Computed values

DFT (PBEsol) gives AuCu5In2 (I4/mmm) a volume of 14.4 Å³ per atom.
DFT (PBEsol) gives Ba3W2N6 (I4/mmm) a volume of 16.2 Å³ per atom.
r2SCAN meta-GGA gives In2S2Se (Immm) a volume of 24.7 Å³ per atom.
PET-OMat-S (machine-learned potential) gives wurtzite aluminum phosphide ((0001) plane strained biaxially by -1%) a volume of 20.6 Å³ per atom.
r2SCAN meta-GGA gives MgZnSe2 (R3m) ((0001) plane strained biaxially by -1.5%) a volume of 24.0 Å³ per atom.
PET-OMat-S (machine-learned potential) gives Sr2STe (R3m) a volume of 32.9 Å³ per atom.
DFT (PBEsol) gives Zn2Cd3S2Te3 (Imm2) a volume of 27.6 Å³ per atom.
DFT (PBEsol) gives Na2Be2SbAs (P-3m1) (superlattice, 2/2 stacking) a volume of 20.6 Å³ per atom.